First-principles data

Calculations on the activated complex for fluorine diffusion into the silicon-terminated (111) face of NiSi₂ (F adlayer at 9.8 atoms nm⁻², 5 per cell, its weakest-bound atom between the most stable site no deeper than 2.58 Å and the most stable site 2.58–5.16 Å deep, other adatoms left on the surface) with rev-vdW-DF2 (remark: a whole plane shifted sideways, so it may depend on the slab's size) yield a perpendicular height of fluorine measured from the outermost atoms of the clean surface of -4.27 Å, a shortest F–Si distance of 1.75 Å, a shortest F–Ni distance of 2.16 Å, a distance from F to its nearest F neighbor in the adlayer of 6.30 Å and a Bader effective charge of F of -0.96 e.
With rev-vdW-DF2, we obtain for the transition state for diffusion of F into the Rh(110) surface (1.6 F atoms/nm², between its most stable site on the surface and that up to 2.15 Å deep) (remark: the saddle leads to a state with a displaced host atom) a perpendicular height of fluorine measured from the outermost atoms of the clean surface of -0.70 Å, a shortest F–Rh distance of 2.08 Å and a Bader effective charge of F of -0.63 e.
Calculations on the transition state of fluorine in-diffusion at the Si–Ti-terminated TiSi(210) surface (axes b < c < a, the most weakly bound atom of an adsorbed layer of 5.1 F atoms/nm² (5 per cell), with the others left on the surface, between its most stable site on the surface and that up to 2.15 Å deep) with rev-vdW-DF2 yield a perpendicular height of fluorine measured from the outermost atoms of the clean surface of -1.01 Å, a shortest F–Ti distance of 1.99 Å, a shortest F–Si distance of 2.42 Å, a distance from F to its nearest F neighbor in the adlayer of 3.39 Å and a Bader effective charge of F of -0.87 e.